Computed values

Formula & Space group & Functional & Density [g cm⁻³] & ⟨d$_{NN}$⟩ [Å] & a-axis length [Å] & Unit cell dimension c [Å] & Mean first-shell distance at the Sb site [Å] \\
\hline
Al$_2$B$_4$N$_3$Sb$_3$ & P3m1 & rev-vdW-DF2 & 5.030 & 2.023 & 3.043 & 20.77 & 3.075 \\